{"formula": "reaction Rh(acac)3* → Rh(acac)2* + acac* on Si-terminated MnP-type RhSi(011) (axes b < a < c)", "case": "acac: acetylacetonate", "xc": "optB88-vdW//rev-vdW-DF2", "remark": "this method puts whole depositions too far uphill", "reaction energy at infinite separation of the adsorbed species [eV]": -3.25}
{"formula": "bare amorphous HfO2", "case": "reaction [C4H9S]* + MoO2Cl2 → Cl* + [C4H9S]MoO2Cl at a full inhibitor layer of butanethiol (bound by BuSH → C4H9S* + H*; 0.8 per nm²), 1.19 nm² cell", "xc": "HSE06-D3(BJ)//r²SCAN+rVV10", "remark": "not checked against measurements; one patch of a glass that a learned potential made", "reaction energy from the separated reactants to the separated products [eV]": -0.18}
{"formula": "otherwise clean Si(001)-2×1, with one Ge atom in the nearest like top site that isn't bonded to the site", "case": "reaction SiH2Cl* → SiH2* + Cl* (decomposition of an adsorbed fragment; the group's Cl moves to a surface Si atom that is three or more bonds from its site, and its Si atom bonds to a surface Si atom that is two bonds from its site) at the two atoms of one dimer (Si-SiH2Cl and Si-Cl), 2.36 nm² cell", "xc": "RPBE//r²SCAN+rVV10", "remark": "not checked against measurements", "reaction energy for forming the product at the most favorable site found [eV]": -0.71}
{"formula": "reaction HCl* + O* → OH* + Cl* on Mo/N-terminated β-Mo2N(001)", "xc": "rev-vdW-DF2", "remark": "not checked against measurements", "reaction energy at infinite separation of the adsorbed species [eV]": -1.64}
{"formula": "amorphous SiO2 with 4.1×10¹⁴ OH/cm²", "case": "reaction O-[C3H9Si]* + Hf(NEtMe)4 → O-Hf(NEtMe)3* + [C3H9Si]NEtMe (Hf(NEtMe)4 = tetrakis(ethylmethylamido)hafnium) at a full inhibitor layer of (dimethylamino)trimethylsilane (bound by SiMe3(NMe2) + H* → SiC3H9* + C2H7N; 2.8 per nm²), 1.45 nm² cell", "xc": "rev-vdW-DF2//r²SCAN+rVV10", "remark": "not checked against measurements; one patch of a glass that a learned potential made; the slab has a lower form", "energy of the adsorbed products relative to the separated reactants [eV]": -0.05, "reaction energy from the separated reactants to the separated products [eV]": -0.18}
{"formula": "CH3CH(CH3)NCHCHNC(CH3)CH3 loss from surface-bound Ni(CH3CH(CH3)NCHCHNC(CH3)CH3), with both fragments remaining adsorbed, on Ni/Si-terminated NiSi(111)", "xc": "rev-vdW-DF2", "remark": "this method puts whole depositions too far uphill; the surface itself rearranges", "reaction energy at infinite separation of the adsorbed species [eV]": -0.27}
{"formula": "reaction Ru(C6H6)(chd)* + O* → Ru(C6H6)* + cyclo[CH(O)CH2CH2CHCHCH]* on Ru(10-15)", "case": "chd: 1,3-cyclohexadiene", "xc": "RPBE//rev-vdW-DF2", "remark": "this method puts whole depositions too far uphill", "reaction energy at infinite separation of the adsorbed species [eV]": -0.97}
{"formula": "HF(ads) → F(ads) + H(ads) on δ-Ni2Si(100) (Ni-terminated, cell axes b < a < c)", "xc": "rev-vdW-DF2", "remark": "not checked against measurements", "reaction energy at infinite separation of the adsorbed species [eV]": -0.80}
{"formula": "bare W(110)", "case": "reaction Hf(NMe2)4 → C8H23HfN4* + H* (by C-H scission; Hf(NMe2)4 = tetrakis(dimethylamido)hafnium) at a full inhibitor layer of trimethoxy(phenyl)silane (bound by SiPh(OMe)3 → SiC9H13O3* + ½ H2; 1.3 per nm²), 1.48 nm² cell", "xc": "r²SCAN+rVV10", "remark": "not checked against measurements; other bonds change too", "energy of the adsorbed products relative to the separated reactants [eV]": -1.82}
{"formula": "a-Si3N4 slab terminated by NH2 (4.3 nm⁻²) and NH (4.3 nm⁻²)", "case": "reaction [CHO2]* + MoCl5 → Cl* + [CHO2]MoCl4 at a full inhibitor layer of HCOOH (bound by HCOOH + NH2* → CHO2* + NH3; 4.3 per nm²), less one molecule per cell,, 1.16 nm² cell", "xc": "optB88-vdW//r²SCAN+rVV10", "remark": "not checked against measurements; its edge-sharing tetrahedra may be unusually reactive; one patch of a glass that a learned potential made; the separated products may be too high; the slab has a lower form", "reaction energy from the separated reactants to the separated products [eV]": 0.18}
{"formula": "loss of iodine from SiI2OCH(CH2N(CH3)2)(CH3)* to form SiIOCH(CH2N(CH3)2)(CH3)* and I* on the Si-terminated (111) facet of NiSi2", "xc": "RPBE//rev-vdW-DF2", "remark": "not checked against measurements", "reaction energy at infinite separation of the adsorbed species [eV]": -0.09}
{"formula": "the reaction (Cp)* + O* → cyclo[CCHCHCHCH]* + OH* on Mo(110)", "xc": "r²SCAN+rVV10//rev-vdW-DF2", "remark": "not checked against measurements", "reaction energy at infinite separation of the adsorbed species [eV]": 0.76}
{"formula": "a-SiN:H with 20 at.% H (Si44N62H26 model)", "case": "reaction Si-H + HBr → Si-Br + H2 of one molecule with one Si-H bond, at one 1.48 Å bond picked as typical, with the attacked Si bonded to 1 H and 3 N, and the leaving H to 1 Si", "xc": "PBE0-D3(BJ) on r²SCAN+rVV10 geometries", "remark": "the same calculation in r2SCAN+rVV10 missed its lab check on reaction energies; the glass is a bond-switching model", "reaction energy (relative to the gas-phase molecule and pristine glass, by-product in the gas phase, negative if exothermic) [eV]": -0.25}
{"formula": "formation of Al(N(CH3)2)* and I* from Al(N(CH3)2)I* on the Al3Sc(111) surface terminated by aluminum and scandium", "xc": "r²SCAN+rVV10//rev-vdW-DF2", "remark": "this method puts whole depositions too far uphill", "reaction energy at infinite separation of the adsorbed species [eV]": 0.05}
{"formula": "splitting of the cyclic adsorbate CH2CHCHCHCHCH into adsorbed C6H6 and one hydrogen adatom on the (211) face of iridium", "xc": "RPBE//rev-vdW-DF2", "remark": "not checked against measurements", "reaction energy at infinite separation of the adsorbed species [eV]": -0.36}
{"formula": "the reaction MoCl3* → MoCl2* + Cl* on Si-terminated hexagonal MoSi2(10-11)", "xc": "RPBE//rev-vdW-DF2", "remark": "this method puts whole depositions too far uphill; the surface itself rearranges; a bond is so stretched that an adsorbate may be little more than its pieces", "reaction energy at infinite separation of the adsorbed species [eV]": -0.80}